compound & symmetry & system & theory & remark & result & experiment \\
\hline
Hg$_{3}$CdSe$_{2}$Te$_{2}$ & #6 & -1.2% (001) biaxial strain & DFT (PBEsol) & - & strain energy E$_{s}$ 2.325 meV per atom; average in-plane stress (tensile positive) -0.943 GPa & - \\
zirconium diselenide & #225 & - & PBE+D3(BJ) & - & volume 23.1 Å3/atom & - \\
Zn$_{3}$Cd$_{3}$Mg$_{2}$O$_{8}$ & #156 & -1.2% [0001] uniaxial strain & MACE-MPA-0 (machine-learned potential) & - & strain energy E$_{s}$ 0.682 meV per atom; σ$_{uniaxial}$ (tensile > 0) -1.278 GPa & - \\
InLiCl$_{4}$ & #166 & pressure: 6 GPa & DFT (PBE) & without LO-TO splitting & top zone-centre optical mode 428 1/cm & - \\
TiTa & Cmmm & - & PET-OMAD-S (machine-learned potential) & - & volume 17.0 Å3/atom & - \\
palladium silicide & #58 & pressure: 10 GPa & DFT (r2SCAN) & - & lattice parameter a 4.196 Å; lattice parameter b 7.247 Å; unit-cell parameter c 2.774 Å; density ρ 9.486 g/cm³; average nearest-neighbor distance 2.416 Å; shortest Si nearest-neighbour distance 2.416 Å & Pd2Si (Fe2P type, P-62m) at ambient pressure: density = 9.589 g/cm³ (X-ray density) \\
bcc cobalt & - & - & SevenNet-0 (machine-learned potential) & doubtful: the cell is unstable against strain in DFT & bulk elastic modulus 84 GPa & Co (P63/mmc): bulk modulus = 187 GPa (polycrystal, 298 K) \\
TiPt2Se6 & P-3m1 & -1.2% uniaxial strain along [1-100] & PBE+D3(BJ) & - & volume 20.4 Å3/atom & - \\
cesium germanium triiodide & #127 & - & PBE0@PBE & - & computed E$_{g}$ 1.79 eV & CsGeI3 (phase not stated): band gap = 1.6 eV (approximate value) \\
perovskite SrTaNO2 & I4/mcm & +4.5% biaxial strain in the (100) plane, other dimensions held & DFT (PBEsol) & - & electron effective mass 0.44 mₑ & - \\
LiICl$_{2}$ & #166 & - & DFT (LDA) & doubtful & min. optical phonon freq. at Γ (imag. as negative) -158.9 1/cm & - \\
Ga$_{5}$InN$_{6}$ & #157 & +2% biaxial strain parallel to (10$\bar{1}$0), zero out-of-plane strain & GFN1-xTB (tight binding) & - & strain energy E$_{s}$ 7.497 meV per atom; average in-plane stress (tensile positive) 4.210 GPa & - \\
VPtSi & #194 & +1.5% (0001) biaxial strain & DFT (PBEsol) & - & lattice parameter a 4.266 Å; unit-cell parameter c 5.220 Å; density ρ 11.06 g/cm³; average nearest-neighbor distance 2.512 Å; shortest Si nearest-neighbour distance 2.463 Å; largest Si–ligand distance in the first coordination shell 2.787 Å & - \\
TiVSSe$_{3}$ & #156 & - & DFT (LDA) & - & total magnetic moment per atom 0.15 μB per atom & - \\
WZn$_{6}$TeN$_{8}$ & #6 & -2.4% [001] uniaxial strain & HSE06@PBE & - & computed E$_{g}$ 2.54 eV & - \\
Cu$_{8}$PdMg$_{3}$ & #115 & - & MACE-MPA-0 (machine-learned potential) & - & volume 14.1 Å3/atom & - \\